Calculated properties

Task: estimate the DFT-r2SCAN result for monoclinic Sn₂InAlBa₂H₂ [No. 6].
Answer: enthalpy of mixing ΔH_mix from the P3m1 end members BaInSnH and BaAlSnH 1.471 meV/atom